Computed values

* rhombohedral BaMg₂Zn intermetallic (R3m): MS-PBEl (remark: doubtful: it includes the strain energy of another functional's geometry) ΔH_f -0.05 eV atom⁻¹